{"compound": "gaseous SiH2ClBr⁺", "system": "doublet, cation of: bromochlorosilane", "method": "ωB97X-D3(BJ)", "unpaired spin population on chlorine from Hirshfeld analysis": 0.32, "unpaired spin population on bromine from Hirshfeld analysis": 0.67}
{"compound": "β-NiAl", "system": "Al-site Re (Re(Al))", "method": "RPBE", "remark": "not checked against measurements", "defect relaxation volume [Å3]": 3.0, "m_loc (solute) [Bohr magnetons]": 0.6, "defect-induced magnetic moment change ΔM [Bohr magnetons]": 1.2, "dE_f/dε for biaxial strain in the (001) plane, tension positive [meV/%]": -19, "strain derivative of the defect formation energy under uniaxial tension along [100] [meV/%]": -6}
{"compound": "HfCp(NMe2)3 adsorbed on Ge(100)-(2×1), with one Cl on each dimer atom", "system": "coverage 0.78 per nm², intact", "method": "r²SCAN+rVV10", "remark": "not checked against measurements; the gap nearly closes, so it's sensitive to the cell and method; at best metastable, as a reacted form is lower in r2SCAN+rVV10", "adsorption energy, negative when adsorption is favourable [eV]": -0.64}
{"compound": "reaction of adsorbed MoO2Cl2 with adsorbed SiH3 to form adsorbed MoO2Cl and SiH3Cl on Mo(111)", "method": "harmonic transition-state theory on rev-vdW-DF2", "remark": "this method missed its lab check on barriers; only an estimate, as no saddle converged", "common logarithm of the rate constant of the forward reaction in s⁻¹ per site, at 200 °C and unit coverages": -15.9, "common logarithm of the rate constant of the forward reaction in s⁻¹ per site, at 300 °C and unit coverages": -10.5, "common logarithm of the rate constant of the forward reaction in s⁻¹ per site, at 400 °C and unit coverages": -6.7, "log10 of the reverse rate coefficient in s⁻¹ per surface site at 300 °C, for unit coverages of the reacting species": 0.7}
{"compound": "a-In–Ga–Zn–O with cation ratio In:Ga:Zn = 5:1:6", "system": "O atom (neighbours Zn at 1.96 Å (which has 4 O), Zn at 2.13 Å (4 O), In at 2.17 Å (5 O), In at 2.30 Å (4 O); 2.91 Å from the defect) at an O vacancy holding one H (charge 0; as H on metal; the missing O was bonded to 2 In and 2 Zn; nearest metals In at 1.8 Å, In at 2.0 Å, In at 2.5 Å, Zn at 2.5 Å and Zn at 2.8 Å)", "method": "HSE06 on r²SCAN geometries", "remark": "not checked against measurements; a learned potential made the glass; it may ionize in a larger cell; this form is never the stable one in HSE06", "contact hyperfine parameter for O-17 [MHz]": -64.7, "smallest-magnitude ¹⁷O A-tensor principal component [MHz]": -54.5, "oxygen-17 principal hyperfine parameter A of intermediate magnitude [MHz]": -54.7, "largest-magnitude ¹⁷O A-tensor principal component [MHz]": -84.8}
{"compound": "rutile (TiO2)", "system": "Ti-site Fe (Fe(Ti)), charge 0, spin 2, about D2h symmetry, nucleus: Fe with 6 O at 1.87 to 2.06 Å, part of the defect and with the most spin", "method": "PBEsol on HSE06 geometries", "remark": "transition-metal guests' couplings missed their lab check; the orbital term is left out, and may be large", "isotropic ⁵⁷Fe hyperfine coupling constant A_iso [MHz]": -11.9, "anisotropic ⁵⁷Fe hyperfine coupling constant b (A∥ = a + 2b) [MHz]": 3.37}
{"compound": "GaAs", "system": "W interstitial defect (W(i)), uncharged defects at 1E20/cm3, 300 K, relaxation-time approx.", "method": "HSE06 (partly with r²SCAN force constants) + T-matrix and Boltzmann transport", "remark": "the same calculation in r2SCAN missed its lab check; from a small supercell, whose images affect the defect strongly", "phonon frequency at 50% cumulative lattice thermal conductivity [THz]": 1.2, "phonon mean free path (MFP) at which cumulative κ reaches 50% of the total [nm]": 240}
{"compound": "gas-phase dissociative electron attachment e⁻ + TeCl(OMe) → Te(OMe)⁻ + Cl", "method": "PBE0-D3(BJ)//ωB97X-D3(BJ)", "remark": "not checked against measurements", "thermochemical onset at 0 K [eV]": 0.93}
{"compound": "CuAuSn", "space_group": "I4/mmm", "system": "(110) single crystal, transport along [1-10], fully diffuse surface scattering (p = 0)", "method": "r²SCAN + a Boltzmann size-effect model", "remark": "not checked against measurements; its bulk resistivity comes from a calculation that missed its lab check", "295 K resistivity of a square nanowire, 5 nm × 5 nm cross-section [micro-ohm cm]": 22.8, "295 K resistivity of a square nanowire, 10 nm × 10 nm cross-section [micro-ohm cm]": 15.8, "295 K resistivity of a square nanowire, 20 nm × 20 nm cross-section [micro-ohm cm]": 12.4}
{"compound": "bond scission step SiHN(C(CH3)(NCH(CH3)2))(CH(CH3)2)(a) → SiN(C(CH3)(NCH(CH3)2))(CH(CH3)2)(a) + H(a) on the Cu(111) facet", "method": "rev-vdW-DF2", "d_TS(Si-H), breaking bond [Å]": 2.09, "modulus of the imaginary harmonic frequency of the transition structure on a rigid slab [cm-1]": 483, "net charge on the adsorbate at the saddle point (Bader partitioning) [e]": 0.14, "ZPE(TS) − ZPE(reactant state) [eV]": -0.08}
{"compound": "SiC", "space_group": "P63mc", "system": "4H polytype, in shear on (0001) along [1-100], other stresses relaxed", "method": "RPBE", "shear stress (true) at 1.4% applied shear strain [GPa]": 2.18, "shear stress (true) at 3.5% applied shear strain [GPa]": 5.43, "shear stress (true) at 7% applied shear strain [GPa]": 10.7, "shear stress (true) at 10.5% applied shear strain [GPa]": 15.5, "shear stress (true) at 14% applied shear strain [GPa]": 19.9, "shear stress (true) at 17.5% applied shear strain [GPa]": 23.6}
{"compound": "cyclo[CH2CH2CH2CH2CH2CH2] adsorbed on Ir(211)", "method": "rev-vdW-DF2", "zero-point energy change on adsorption (ΔZPE) [eV]": -0.09, "q_ads (Bader) [e]": 0.12, "change in work function due to adsorption of one adsorbate per 1.09 nm² [eV]": -0.90, "highest-frequency harmonic mode of the adsorbate [cm-1]": 2982}
{"compound": "OH-terminated α-Al2O3(0001) with a bridging-OH coverage of 15.3 per nm²", "system": "reaction O-H* + Hf(NEt2)4 → O-Hf(NEt2)3* + HNEt2 (first ligand exchange), lateral cell area of 1.37 nm²", "method": "r²SCAN+rVV10", "remark": "this method missed its lab check on barriers; a higher saddle may lie on the way; includes a rearrangement after desorption", "overall activation energy, largest rise from any state to a later one, with desorption included [eV]": 0.71}
{"compound": "reaction Rh(acac)2* → Rh(CH3C(O)CC(CH3)O)(acac)* + H* on Al/Rh-terminated RhAl(110)", "system": "acac: acetylacetonate", "method": "harmonic transition-state theory on RPBE//rev-vdW-DF2", "remark": "the barrier may be far too high, as the path may not begin at the reactant's lowest pose", "log10 k_f(200 °C) in s⁻¹": 12.2, "log10 k_f(300 °C) in s⁻¹": 12.6, "log10 k_f(400 °C) in s⁻¹": 13.0, "log10 of the reverse rate coefficient in s⁻¹ per surface site at 300 °C, for unit coverages of the reacting species": 0.9}
{"compound": "InGaZnO4 (amorphous, low density, 5.24 g/cm³)", "system": "In atom (with a share of the trapped electrons; neighbours O at 2.11, 2.15 and 2.17 Å; nearest metal Ga at 2.61 Å; 3.44 Å from the defect) at an O vacancy holding one H (charge -1; as H on metal; the missing O was bonded to 2 Ga and 1 Zn; nearest metals Ga at 1.7 Å, Ga at 1.8 Å, Zn at 3.1 Å, Zn at 3.3 Å and In at 3.4 Å)", "method": "LAK on r²SCAN geometries", "remark": "such values missed their lab check, which had only other elements; a learned potential made the glass; metals trap two of the electrons, and in HSE06 such forms are almost never as stable as charge +1; the sign means little, as η is near 1", "QCC C_Q for In-115 [MHz]": 264, "quadrupole asymmetry parameter η": 0.93}
{"compound": "cleavage of the Si–Si bond in the Si cluster model Si(OH)3-SiH3 by aqueous F⁻", "system": "extra explicit waters: 6, etchant: 1 M, mechanism: associative", "method": "PBE0-D3(BJ)/SMD//B3LYP-D4", "remark": "this method missed its lab check", "Gibbs free energy change from the separated reactants to the product complex at 25 °C [kJ mol⁻¹]": -80.8}
{"compound": "bare (110)-oriented tungsten surface", "system": "ordered monolayer of the phosphonic acid C12H27O3P (R-PO(OH)2 → RPO3H* + ½ H2, R = dodecyl), packing density 3.54 molecules/nm², 1 per supercell", "method": "BEEF-vdW on rev-vdW-DF2 geometries", "remark": "not checked against measurements", "SAM formation energy per molecule vs the unfunctionalized surface and gas-phase precursor (negative if exothermic) [eV]": -3.06, "Φ_bare [eV]": 5.05}
{"compound": "a-Si3N4 slab terminated by NH2 (4.3 nm⁻²) and NH (4.3 nm⁻²)", "system": "reaction [C2F3O2]* + Mo(CO)6 → [C2F3O2]Mo(CO)5* + CO at a full inhibitor layer of CF3COOH (bound by CF3COOH + NH2* → C2O2F3* + NH3; 3.4 per nm²), 1.16 nm² slab cell, gas phase at 10 Pa", "method": "transition-state theory on rev-vdW-DF2//r²SCAN+rVV10", "remark": "not checked against measurements; its edge-sharing tetrahedra may be unusually reactive; one patch of a glass that a learned potential made; the slab has a lower form; with estimated vibrations", "log10(net TOF / s⁻¹) at 150 °C, without competing reactions": -12.4, "log10(net TOF / s⁻¹) at 250 °C, without competing reactions": -10.0, "log10(net TOF / s⁻¹) at 350 °C, without competing reactions": -8.4}
{"compound": "clean (100)-oriented TiN surface", "system": "MoCl5 adsorbed on a full inhibitor layer of 1,3-dimethylimidazol-2-ylidene (bound by IMe → C5H7N2* + ½ H2; 3.4 per nm²), less one molecule per cell,, slab cell with a surface area of 1.78 nm²", "method": "r²SCAN+rVV10", "remark": "its electronic state is in doubt", "closest Cl···Ti contact, Cl of the molecule to Ti of the surface [Å]": 2.42, "Δz of the precursor's Mo from the undisturbed layer's top heavy atom, positive above it [Å]": -2.3, "net charge of the adsorbed molecule by Bader charge analysis [e]": -1.71}
{"compound": "Ta(CH3O)4 adspecies on the Al termination of Al3Ta(110)", "method": "rev-vdW-DF2", "shortest bond from adsorbate Ta to surface Ta [Å]": 2.64, "shortest adsorbate-to-substrate Ta–Al bond distance [Å]": 2.95, "shortest adsorbate-to-substrate O–Al bond distance [Å]": 1.94, "internal Ta-O bond length of the adsorbate [Å]": 2.06, "internal C-O bond length of the adsorbate [Å]": 1.43}
{"compound": "single Cu adatom on a free-standing h-BN monolayer containing a single B vacancy", "method": "HSE06+rVV10 on r²SCAN+rVV10 geometries", "remark": "not checked against measurements; assumes that the spin changes freely; leaving the opening costs more", "out-of-plane migration barrier through the layer from the landing site [eV]": 0.72}
{"compound": "Co(CO)4* → Co(CO)3* + CO* on Co(0001)", "method": "optB88-vdW//rev-vdW-DF2", "remark": "the same calculation in rev-vdW-DF2 missed its lab check; it probably has a faster way to split; further bonds break past the saddle", "transition-state energy relative to the gas-phase reactant [eV]": -3.16}
{"compound": "alpha-quartz SiO2", "space_group": "P3221", "system": "N-As pair (N(O)–As(Si)), charge +1, spin 1/2, about C1 symmetry, nucleus: N with 1 As at 1.76 Å and 1 Si at 1.76 Å, part of the defect and with the most spin", "method": "HSE06", "¹⁴N isotropic hyperfine coupling constant [MHz]": 26.1, "¹⁴N anisotropic hyperfine constant b (A∥ = a + 2b) [MHz]": 41.1, "¹⁴N quadrupole coupling constant e²qQ/h [MHz]": -5.36, "η": 0.61, "∫(ρ↑ − ρ↓) dV over the atom's Voronoi cell [electrons]": 0.886, "s-projected spin magnetization within the atom's PAW sphere [electrons]": 0.020}
{"compound": "P21/c HfO2 with 6.25% of the cations replaced by La and 6.25% by Ta", "system": "no applied stress, one SQS realization with cell contents Hf28La2Ta2O64", "method": "PBEsol", "remark": "not checked against measurements", "ε_∞ (mean)": 5.02}